Simulation summary

PET-MAD-S 1.6 (machine-learned potential) run on Y4AsBi2Sb in Cmmm finished: B0 = 59 GPa
PBEsol run on NbW2VC4 in Cmm2 finished: B0 = 342 GPa
LDA run on InSiS3 in P-31m finished: B0 = 36 GPa
PBEsol run on CaZnGa2Al in I-4m2 finished: B0 = 67 GPa
SevenNet-0+D3(BJ) (machine-learned potential) run on BiSbSSe2 in Cm finished: B0 = 41 GPa
PBEsol run on Sr3PbS4 in P4/mmm finished: B0 = 55 GPa
LDA run on Cs2Sn2O3 in R-3m finished: B0 = 30 GPa
SevenNet-l3i5 (machine-learned potential) run on Pb5CdS6 in P-3m1 finished: B0 = 56 GPa